crystal  symmetry  case  theory  remark  density of states within about 0.4 eV of the Fermi level [states/eV per atom]
trigonal Ti6CN  P-31c  N(C)^0 defect, 48 atoms/cell  r2SCAN  doubtful: the average over energy may be far from the value at the Fermi level itself, and can even change the other way  0.816